{"formula": "interstitial As at the Σ19 (331)[1-10] symmetric tilt grain boundary in diamond-cubic Si", "case": "most stable site, charge 0, one solute atom per 0.97 nm²", "xc": "r²SCAN", "d_min(As-Si) at the As solute [Å]": 2.28, "Bader charge on the As solute atom [e]": -0.92, "local magnetic moment of the As solute from Hirshfeld analysis [μB]": 0.49, "Voronoi cell volume of the As solute [Å3]": 23.2}